Simulation summary

C10H12Nd2O14 (P-1, triclinic)
functional: r2SCAN+rVV10
elastic stiffness constant C44: 18.4 GPa
elastic stiffness constant C55: 16.3 GPa
elastic stiffness constant C66: 15.3 GPa
elastic stiffness constant C14: 10.2 GPa
elastic stiffness constant C15: 10.4 GPa
elastic stiffness constant C16: 7.7 GPa